Calculated properties

When Co2TeSe (space group No. 59) is calculated with r2SCAN+rVV10, the max. atomic moment is 1.51 μ_B, the magnetization is 0.00 T, the spin polarization ratio at the Fermi energy (absolute value) is 0.0 % and the E(lowest non-FM order) − E(FM) is -4 meV per magnetic atom.

When KCu2F6 (space group No. 141) is calculated with r²SCAN, the max. atomic moment is 0.98 μ_B, the magnetization is 0.00 T, the spin polarization ratio at the Fermi energy (absolute value) is 0.0 % and the E(lowest non-FM order) − E(FM) is -41.8 meV per magnetic atom.

We ran r2SCAN+U on ZrVF6 (space group No. 148) and found that its max. atomic moment is 2.26 μ_B, its magnetization is 0.00 T and its E(lowest non-FM order) − E(FM) is -3.2 meV per magnetic atom.

When Na2AgF6 (space group No. 136) is calculated with r²SCAN (remark: the magnetic order is undecided), the max. atomic moment is 0.40 μ_B, the magnetization is 0.09 T and the E(lowest non-FM order) − E(FM) is 0.0 meV per magnetic atom.